alpha-O3W [P4/ncc], ε = +3% along [110], all other strain components zero; DFT (PBEsol); calculated bandgap 0.60 eV [experimental value: O3W (P21/c): band gap 2.6 eV (n-type)]
BaO2S2SrZn2 [P3m1]; LC-ωPBE; calculated E_g^dir 8.691 eV
B2NP [Pmc2_1], biaxially strained by +2.4% in the (001) plane; r2SCAN meta-GGA; longest P bond length in the first coordination shell 1.999 Å; perpendicular strain ε_⊥ along the (001) normal -0.293 %
HfS2Te2Zr [P3m1]; optPBE-vdW (remark: without LO-TO splitting); highest optical phonon frequency at Γ 285 1/cm